DFT results

Calculations on Ca3GaN3 (space group No. 123) with PET-MAD-S 1.6 (machine-learned potential) yield a c44 of 25.73 GPa, a Poisson's ratio (Voigt–Reuss–Hill average) of 0.286, a speed of sound (longitudinal, polycrystalline) of 6.160 km s⁻¹, a transverse acoustic velocity vT in polycrystalline form of 3.370 km s⁻¹ and a Debye temperature ΘD from the average sound velocity of 441.1 K.